Computed values

HSE predicts that a Ca substitutional on Ga paired with a Cd substitutional on Ga in hexagonal GaN (charge +1, spin 3/2, about C1 symmetry, nucleus: Ga with 4 N at 1.91 to 1.95 Å, 4.09 Å from the atom with the most spin) (remark: a state with opposed spins is lower; the ground state is unsure) has a nuclear quadrupole coupling constant (NQCC) of gallium-69 of -10.1 MHz, a quadrupolar asymmetry parameter η_Q of 0.73, a spin-up minus spin-down electron count in the atom's Voronoi cell of -0.005 electrons, a s-orbital spin population in the atom's PAW sphere of -0.006 electrons, an atomic p spin population ρ_p (PAW sphere) of -0.010 electrons and a d-projected spin magnetization within the atom's PAW sphere of 0.010 electrons.